DFT results

HSE predicts that Th3PoO8 (Pm-3m, No. 221) has a calculated least direct gap of 4.77 eV.